First-principles data

Boltzmann equation in r2SCAN+U gives LiNi3AlO8 in R-3m (temperature: 300) an average κ_lat (r2SCAN+U, 300 K) of 32.9 W/(m K), a lattice thermal conductivity along the least conductive direction at 300 K (BTE, r2SCAN+U) of 28.87 W/(m K), a κ_L,max/κ_L,min at 300 K from the r²SCAN+U phonon BTE of 1.21, an average frequency-normalised phonon broadening at 300 K from r2SCAN+U Boltzmann transport calculations of 0.90 % and a κ_C/(κ_P + κ_C) at T = 300 K (r2SCAN+U phonon BTE) of 1.09 %.
r²SCAN predicts that Hf3MoAl2 in P-3m1 has a formation energy from the elements of -0.37 eV/atom.
r²SCAN gives the (10-10) surface of HfZrN2 in P63/mmc an E_surf of 2.19 J/m2.
Boltzmann transport at a constant relaxation time (r2SCAN's bands fitted to HSE06's, with spin-orbit coupling) predicts that ScGeSbTe4 in Pnma (temperature: 900, bands: hse06) has an undoped Seebeck coefficient at 900 K of -69 μV/K.
HSE predicts that Ge3O3N2 in Pbam has a theoretical bandgap of 3.43 eV.
Boltzmann equation in PET-OMat, on a structure that the potential relaxed and DFT didn't predicts that Cu3WO6 in Pa-3 (temperature: 300) has a proportion of lattice thermal conductivity due to interband phonon tunnelling at 300 K (Boltzmann transport, machine-learned interatomic potential) of 30.00 %, a relative contribution of four-phonon processes to the scattering of heat-carrying modes at 300 K, from the Boltzmann transport equation with a machine-learned potential of 13.0 %, a Λ_50 at 300 K (phonon BTE, MLIP) of 32.4 nm, a 300 K lattice thermal conductivity (LTC) along a from the Peierls–Boltzmann equation using a machine-learned potential of 1.48 W/(m K), a κ_ph,b (300 K, MLIP + BTE) of 1.48 W/(m K) and a lattice thermal conductivity along [001] at 300 K obtained by solving the BTE with MLIP force constants of 1.48 W/(m K).
Boltzmann equation in r2SCAN predicts that zincospiroffite (Zn2Te3O8) (temperature: 300) has a lattice thermal conductivity (κ_xx + κ_yy + κ_zz)/3 at 300 K (r2SCAN, BTE) of 1.87 W/(m K), a κ_lat along the lowest-conductivity axis (T = 300 K, BTE, r²SCAN) of 1.57 W/(m K), a ratio of κ_L in the most conductive direction to that in the least conductive at 300 K (Boltzmann transport, r²SCAN) of 1.53, a r2SCAN Boltzmann-equation mean phonon linewidth relative to frequency at 300 K of 3.54 % and a coherence fraction κ_C/(κ_P + κ_C) at 300 K from r2SCAN BTE calculations of 23.02 %.
r²SCAN gives Ti4TaN5 in I4/m a volume per atom of 9.7 A^3/atom.
r²SCAN gives TiTaW2C4 in R-3m a formation energy from the elements of -0.35 eV/atom.
a model fitted to full electron-phonon transport (PBEsol, on bands fitted to HSE06's, with spin-orbit coupling) gives VBO4 in I-4 (carriers: holes) an optimised power factor S²σ for hole doping (directional mean, model calibrated on full matrix elements) of 11 μW/(cm K²).
r²SCAN predicts that the (01-12) surface of delafossite CuAlO2 in R-3m has an E_vac − E_VBM of 4.76 eV.
derived from displacements and Berry phases for the dielectric response (r2SCAN+rVV10) predicts that alabandite (MnS) has an average frequency of the IR-active modes of 186 cm-1.